Computed values

With LAK on r2SCAN geometries, we obtain for an In atom (bonded to 6 O at 2.08 to 2.40 Å) in amorphous InGaZnO4 (cooled at 270 K/ps) (defect-free, quenched sample 8) (remark: such values missed their lab check, which had only other elements; a learned potential made the glass) a ¹¹⁵In NMR quadrupolar coupling parameter C_Q of 160 MHz.

Calculations on an In atom (bonded to 6 O at 2.09 to 2.44 Å) in amorphous In-Ga-Zn oxide (In:Ga:Zn = 5:1:6) (defect-free, quenched sample 3) with LAK on r2SCAN geometries (remark: such values missed their lab check, which had only other elements; a learned potential made the glass; the sign means little, as η is near 1) yield a ¹¹⁵In NMR quadrupolar coupling parameter C_Q of 265 MHz.

Calculations on an In atom (bonded to 5 O at 2.11 to 2.19 Å) in amorphous indium gallium zinc oxide with an atomic ratio of In:Ga:Zn = 4:2:3 (defect-free, quenched sample 5) with r2SCAN with semicore states (remark: such values missed their lab check, which had only other elements; a learned potential made the glass) yield a ¹¹⁵In NMR quadrupolar coupling parameter C_Q of 223 MHz.

Calculations on an In atom (bonded to 5 O; 3.63 Å from the defect) at interstitial H (charge +1; as a hydroxyl; nearest metals Zn at 2.5 Å, Zn at 2.7 Å, Ga at 2.8 Å, In at 2.8 Å and In at 2.9 Å) in amorphous In-Ga-Zn oxide (In:Ga:Zn = 2:2:1) with LAK on r2SCAN geometries (remark: such values missed their lab check, which had only other elements; a learned potential made the glass) yield a ¹¹⁵In NMR quadrupolar coupling parameter C_Q of 112 MHz.

Calculations on an In atom (neighbours O at 2.12, 2.15, 2.15 and 2.26 Å; H at 1.79 Å; nearest metal Ga at 3.08 Å; 1.79 Å from the defect) at an O vacancy holding one H (charge +1; as H on metal; the missing O was bonded to 4 In; nearest metals In at 2.0 Å, In at 2.3 Å, In at 2.6 Å, In at 2.6 Å and In at 3.5 Å) in amorphous indium gallium zinc oxide with an atomic ratio of In:Ga:Zn = 4:1:1 with LAK on r2SCAN geometries (remark: such values missed their lab check, which had only other elements; a learned potential made the glass) yield a ¹¹⁵In NMR quadrupolar coupling parameter C_Q of 385 MHz and an EFG asymmetry parameter η of 0.68.

With LAK on r2SCAN geometries, we obtain for an In atom (bonded to 6 O at 2.06 to 2.40 Å) in amorphous form of In<sub>2</sub>O<sub>3</sub> (defect-free, quenched sample 2) (remark: such values missed their lab check, which had only other elements; a learned potential made the glass) a ¹¹⁵In NMR quadrupolar coupling parameter C_Q of -97 MHz.

With r²SCAN, we obtain for an In atom (bonded to 6 O; 3.49 Å from the defect) at interstitial H (charge +1; as a hydroxyl; nearest metals Ga at 2.4 Å, Zn at 2.4 Å, Ga at 2.6 Å, In at 2.9 Å and Ga at 3.1 Å) in amorphous indium gallium zinc oxide with an atomic ratio of In:Ga:Zn = 1:3:6 (remark: such values missed their lab check, which had only other elements; a learned potential made the glass) a ¹¹⁵In NMR quadrupolar coupling parameter C_Q of 245 MHz and an EFG asymmetry parameter η of 0.44.

With LAK on r2SCAN geometries, we obtain for an In atom (bonded to 5 O; to 6 O without the defect; 4.00 Å from the defect) at interstitial H (charge -1; as H on metal; nearest metals Zn at 1.6 Å, Zn at 1.8 Å, Zn at 2.3 Å, Zn at 3.1 Å and In at 3.3 Å) in In-Zn-O in the amorphous phase (In:Zn at. ratio 1:2) (remark: such values missed their lab check, which had only other elements; a learned potential made the glass; usually not the lowest form at this charge; includes a lasting rearrangement of the glass) a ¹¹⁵In NMR quadrupolar coupling parameter C_Q of 172 MHz.

With LAK on r2SCAN geometries, we obtain for an In atom (neighbours O at 2.04, 2.11, 2.22 and 2.23 Å; H at 1.84 Å; nearest metal In at 3.14 Å; 1.84 Å from the defect) at an O vacancy holding one H (charge -1; as H on metal; the missing O was bonded to 2 In, 1 Ga and 1 Zn; nearest metals In at 1.8 Å, In at 1.9 Å, In at 2.7 Å, In at 3.3 Å and Ga at 3.6 Å) in amorphous In-Ga-Zn oxide (In:Ga:Zn = 5:1:3) (remark: such values missed their lab check, which had only other elements; a learned potential made the glass; it may ionize in a larger cell; metals trap two of the electrons, and in HSE06 such forms are almost never as stable as charge +1) a ¹¹⁵In NMR quadrupolar coupling parameter C_Q of 273 MHz and an EFG asymmetry parameter η of 0.57.

With LAK on r2SCAN geometries, we obtain for an In atom (bonded to 6 O; 3.62 Å from the defect) at an O vacancy holding one H (charge +1; as H on metal; the missing O was bonded to 3 In and 1 Ga; nearest metals Ga at 1.8 Å, In at 2.3 Å, In at 2.4 Å, In at 2.8 Å and In at 3.7 Å) in In-Ga-O in the amorphous phase (In:Ga at. ratio 3:1) (remark: such values missed their lab check, which had only other elements; a learned potential made the glass) a ¹¹⁵In NMR quadrupolar coupling parameter C_Q of 292 MHz.

Calculations on an In atom (with a share of the trapped electrons; neighbours O at 2.10, 2.22, 2.30 and 2.49 Å; nearest metal Ga at 2.65 Å; 3.44 Å from the defect) at interstitial H (charge -1; as a hydroxyl; nearest metals Ga at 2.4 Å, Zn at 2.5 Å, Zn at 2.5 Å, Zn at 2.7 Å and Ga at 2.7 Å) in amorphous indium gallium zinc oxide with an atomic ratio of In:Ga:Zn = 1:3:2 with r²SCAN (remark: such values missed their lab check, which had only other elements; a learned potential made the glass; metals trap two of the electrons, and in HSE06 such forms are almost never as stable as charge +1; includes a lasting rearrangement of the glass; the sign means little, as η is near 1) yield a ¹¹⁵In NMR quadrupolar coupling parameter C_Q of -468 MHz and an EFG asymmetry parameter η of 0.92.

Calculations on an In atom (bonded to 5 O; 3.92 Å from the defect) at interstitial H (charge +1; as a hydroxyl; nearest metals Ga at 2.4 Å, Ga at 2.5 Å, Ga at 2.6 Å, Ga at 2.6 Å and In at 2.7 Å) in amorphous indium gallium zinc oxide with an atomic ratio of In:Ga:Zn = 1:4:1 with r²SCAN (remark: such values missed their lab check, which had only other elements; a learned potential made the glass) yield a ¹¹⁵In NMR quadrupolar coupling parameter C_Q of -282 MHz and an EFG asymmetry parameter η of 0.82.

Calculations on an In atom (bonded to 6 O; 3.46 Å from the defect) at interstitial H (charge -1; as H on metal; nearest metals In at 1.7 Å, In at 2.2 Å, Zn at 2.3 Å, Zn at 3.4 Å and In at 3.5 Å) in amorphous indium gallium zinc oxide with an atomic ratio of In:Ga:Zn = 10:1:1 with r²SCAN (remark: such values missed their lab check, which had only other elements; a learned potential made the glass; usually not the lowest form at this charge; includes a lasting rearrangement of the glass) yield a ¹¹⁵In NMR quadrupolar coupling parameter C_Q of 185 MHz and an EFG asymmetry parameter η of 0.68.

With LAK on r2SCAN geometries, we obtain for an In atom (bonded to 6 O; 2.85 Å from the defect) at interstitial H (charge -1; as H on metal; nearest metals In at 1.8 Å, In at 2.0 Å, In at 2.9 Å, In at 2.9 Å and In at 3.0 Å) in In-Zn-O in the amorphous phase (In:Zn at. ratio 1:1) (remark: such values missed their lab check, which had only other elements; a learned potential made the glass; usually not the lowest form at this charge) a ¹¹⁵In NMR quadrupolar coupling parameter C_Q of 252 MHz.

Calculations on an In atom (bonded to 5 O and 1 H; to 6 O without the defect; 2.28 Å from the defect) at interstitial H (charge -1; as H on metal; nearest metals In at 1.8 Å, In at 2.3 Å, Zn at 2.4 Å, Zn at 3.0 Å and Zn at 3.1 Å) in amorphous indium gallium zinc oxide with an atomic ratio of In:Ga:Zn = 2:1:1 with HSE06 on r2SCAN geometries (remark: such values missed their lab check, which had only other elements; a learned potential made the glass; usually not the lowest form at this charge) yield a ¹¹⁵In NMR quadrupolar coupling parameter C_Q of 293 MHz.

With LAK on r2SCAN geometries, we obtain for an In atom (bonded to 5 O at 2.04 to 2.30 Å) in amorphous indium gallium zinc oxide with an atomic ratio of In:Ga:Zn = 1:1:2 (defect-free, quenched sample 4) (remark: such values missed their lab check, which had only other elements; a learned potential made the glass) a ¹¹⁵In NMR quadrupolar coupling parameter C_Q of 317 MHz.